HSE06 gives a substitutional Sr impurity at the Rb site (Sr(Rb)) in RbCu2I3 (Pnma) (1 in 8) a calculated largest energy gap near the Fermi level of 3.214 eV and a calculated occupied-unoccupied gap of 0.000 eV.
r2SCAN predicts that Hf3Zr3NiBi2 (P31m) has a length of lattice vector a of 7.808 Å and a lattice constant c of 3.705 Å.